Computed values

| compound | symmetry | system | method | remark | result |
|---|---|---|---|---|---|
| GaAs | - | Mo$_{Ga}$, global-minimum configuration found for each charge state | DD-r²SCAN | - | relaxation volume (charge +1, Fermi level at the valence band top) 5.3 Å³; relaxation volume (charge +1, Fermi level at the conduction band bottom) 23.6 Å³; slope of the formation energy with tensile biaxial strain in the (001) plane (charge +1, Fermi level at the valence band top) -29 meV/%; slope of the formation energy with tensile strain under uniaxial stress along [110] (charge +1, Fermi level at the valence band top) -14 meV/% |
| monoclinic ZrO$_{2}$ | - | Ge$_{Zr}$-F$_{O}$ complex, global-minimum configuration found for each charge state | DD-r²SCAN | not checked against measurements | relaxation volume (charge +1, Fermi level at the valence band top) -1.3 Å³; relaxation volume (charge +1, Fermi level at the conduction band bottom) -1.0 Å³; slope of the formation energy with tensile biaxial strain in the (001) plane (charge +1, Fermi level at the valence band top) 163 meV/%; slope of the formation energy with tensile strain under uniaxial stress along [100] (charge +1, Fermi level at the valence band top) 47 meV/% |
| ZrSi2 | Cmcm | interstitial P, most stable site, P takes a site of Si and pushes that atom out, P next to 3 Si and 4 Zr, host Si displaced off the lattice sites | r2SCAN meta-GGA | rough, from a coarse k-mesh | relaxation volume 15.3 Å³ |
| m-HfO$_{2}$ | - | W$_{Hf}$-Sn$_{Hf}$ complex, global-minimum configuration found for each charge state | DD-r²SCAN | not checked against measurements | relaxation volume (charge +1, Fermi level at the valence band top) -4.4 Å³; relaxation volume (charge +1, Fermi level at the conduction band bottom) -3.1 Å³ |
| cubic Y2O3 | Ia-3 | interstitial La, in the lowest form on its migration path | HSE06 hybrid DFT | not checked against measurements | relaxation volume (charge +3, Fermi level at the valence band top) 18.1 Å³; relaxation volume (charge +3, Fermi level at the conduction band bottom) 32.0 Å³ |
| α-quartz SiO2 | P3221 | Mg on Si's site next to interstitial Li, in its lowest form at each charge | DD-r²SCAN | not checked against measurements | relaxation volume (charge 0) 23.7 Å³ |
| Ta$_{2}$C | P-3m1 | V_C–Cl complex, Cl coordinated by 6 Ta | r2SCAN meta-GGA | rough, from a coarse k-mesh | relaxation volume 8.5 Å³ |
| rhombohedral LaAlO$_{3}$ | - | Sb$_{i}$, in the lowest-lying minimum on its diffusion path | HSE06 hybrid DFT | rough, as the host's stress is far from linear; a rival form or path lies close; not checked against measurements | relaxation volume (charge +3, Fermi level at the valence band top) 33.5 Å³; relaxation volume (charge +3, Fermi level at the conduction band bottom) 29.1 Å³ |
| AlN | - | N$_{i}$-Ga$_{Al}$ complex, global-minimum configuration found for each charge state | HSE06 hybrid DFT | not checked against measurements | relaxation volume (charge +3, Fermi level at the valence band top) 16.7 Å³; relaxation volume (charge +3, Fermi level at the conduction band bottom) 37.7 Å³; slope of the formation energy with tensile biaxial strain in the (001) plane (charge +3, Fermi level at the valence band top) -60 meV/%; slope of the formation energy with tensile strain under uniaxial stress along [100] (charge +3, Fermi level at the valence band top, minimum over orientations) -25 meV/%; slope of the formation energy with tensile strain under uniaxial stress along [100] (charge +3, Fermi level at the valence band top, maximum over orientations) -16 meV/% |
| CoTi | Pm-3m | V_Ti–C complex, C coordinated by 2 Co and 4 Ti, one Co atom displaced from its own site onto the Ti sublattice | r2SCAN meta-GGA | run without spin, though r2SCAN and PBEsol would make the crystal ferromagnetic; rough, from a coarse k-mesh | relaxation volume 1.5 Å³ |
| zinc-blende InP | F-43m | Mg on In's site next to P on In's site, in its lowest form at each charge | HSE06 hybrid DFT | - | relaxation volume (charge 0) -14.1 Å³; slope of the formation energy with tensile biaxial strain in the (001) plane (charge 0, minimum over orientations) 47 meV/%; slope of the formation energy with tensile biaxial strain in the (001) plane (charge 0, maximum over orientations) 65 meV/%; slope of the formation energy with tensile strain under uniaxial stress along [110] (charge 0, minimum over orientations) -4 meV/%; slope of the formation energy with tensile strain under uniaxial stress along [110] (charge 0, maximum over orientations) 61 meV/% |
| Si | - | Pt$_{Si}$-Ga$_{Si}$ complex, global-minimum configuration found for each charge state | r2SCAN meta-GGA | the spin is unsure | relaxation volume (charge -1, Fermi level at the valence band top) 1.2 Å³; relaxation volume (charge -1, Fermi level at the conduction band bottom) 4.0 Å³; slope of the formation energy with tensile biaxial strain in the (001) plane (charge -1, Fermi level at the valence band top, minimum over orientations) -88 meV/%; slope of the formation energy with tensile biaxial strain in the (001) plane (charge -1, Fermi level at the valence band top, maximum over orientations) 31 meV/%; slope of the formation energy with tensile strain under uniaxial stress along [110] (charge -1, Fermi level at the valence band top, minimum over orientations) -135 meV/%; slope of the formation energy with tensile strain under uniaxial stress along [110] (charge -1, Fermi level at the valence band top, maximum over orientations) 52 meV/% |